Calculated properties

a substrate-free ultrathin HfO2 film (polar orthorhombic Pmn21 parent phase, (011) orientation, 3 cation layers) (indices referred to a 3.4 × 5.1 × 3.8 Å cell, clean surfaces, faces labeled by the as-cut polarization) was studied in r2SCAN+rVV10 (remark: not checked against measurements; the film left that phase as it relaxed, and what it became depends on the search), where its slab energy in excess of the bulk crystal divided by the total area of both surfaces equals 1.333 J/m², its relative energy ΔE referenced to monoclinic P21/c bulk equals 712.2 meV per cation and its vacuum level difference between the polar faces (positive minus negative) equals 0.00 eV. Within r2SCAN+rVV10, α-cristobalite SiO2(101) (4.9 single silanols per nm²) with adsorbed SiHCl3 (molecular adsorption, coverage 0.61 nm⁻²) is found to have a shortest O-H···Cl hydrogen bond length, from surface H to acceptor Cl of 2.45 Å, a largest Δr(Si–Cl) upon adsorption of 0.023 Å and a largest Δr(Si–H) upon adsorption of -0.006 Å.